Task: estimate the r2SCAN+rVV10 result for W(CO)6 adsorbed on bare AlN(10-10) (coverage 1.08 per nm², reacted: split into WC6O5 (on Al and N) and O (on Al), 1 C-O bond opened) (remark: not checked against measurements; other products may be lower).
Answer: adsorption energy of the reacted state relative to the gas-phase molecule (negative if exothermic) -6.17 eV

Task: estimate the r2SCAN+rVV10 result for DMAS on bare IrO2(110) (coverage 0.83 per nm², reacted: split into SiC2H7N (on Ir and O), H (on O) and H (on Ir), 2 Si-H bonds opened) (remark: this method missed its lab check; the thin slab distorts; other products may be lower).
Answer: adsorption energy of the reacted state relative to the gas-phase molecule (negative if exothermic) -6.60 eV

Task: estimate the ωB97M-V//r2SCAN+rVV10 result for ZnEt2 adsorbed on fluorinated α-Al2O3(1-102), with 8.2 terminal F and 8.2 bridging F per nm² (coverage 0.82 per nm², reacted: split into ZnC2H5 (on F) and C2H5 (on Al), 1 Zn-C bond opened) (remark: not checked against measurements; the surface is metastable, as it has a lower form; other products may be lower).
Answer: adsorption energy of the reacted state relative to the gas-phase molecule (negative if exothermic) -2.50 eV

Q: What does HSE06-D3//r2SCAN+rVV10 give for the ClF3/GaN(10-10) adsorption system with a bare substrate (coverage 1.01 per nm², reacted: split into Cl (on N) and 3 × F (on Ga), 3 Cl-F bonds opened) (remark: not checked against measurements)?
A: The adsorption energy of the reacted state relative to the gas-phase molecule (negative if exothermic) is -8.43 eV.